Crystal; Symmetry; System; Method; Result
Ge23N32Te; R-3m; -; r²SCANh; calculated band gap 1.04 eV
Ba4Nb3F23; Cc; (010) surface; DFT-r2SCAN; surface energy 0.36 J/m2
ZnSc(PO4)(SO4); I-4m2; -; DFT-r2SCAN; "shear modulus 58 GPa; Young's modulus 153 GPa"
La2Cu2O5; Cmcm; -; r²SCAN+U+rVV10; calculated band gap 0.88 eV
Ba2SrMgTa2O9; P3m1; -; DFT-r2SCAN; volume 13.4 Å³/atom
LiPaO3; Cmcm; -; r²SCAN+rVV10; volume 11.3 Å³/atom
NaTi5O4; P6_3mc; -; r²SCAN+rVV10; formation energy -2.31 eV/atom
Lu3Mg2GaGe2O12; I41/acd; -; DFT-HSE06; calculated band gap 5.08 eV
Ti3H; P-3m1; -; DFT-r2SCAN; "density 4.42 g/cm³; energy above competing phases 60 meV/atom; cohesive energy 4.25 eV/atom; states at Fermi level 0.78 per eV per atom"
CdIn2GeN4; Pmn2_1; -; DFT-r2SCAN; formation energy -0.10 eV/atom
Li4BiCu3Sb6S14; P3; -; DFT-r2SCAN; formation energy -0.53 eV/atom
Y9N11; P4/mmm; -; DFT-r2SCAN; "mean surface energy of the equilibrium shape 0.34 J/m²; share of the equilibrium shape on its main form of face 77 %; flatness of the equilibrium shape 6.75; elongation of the equilibrium shape 1; sphericity of the equilibrium shape 0.52; formation energy of a 5 nm particle -1.625 eV per atom"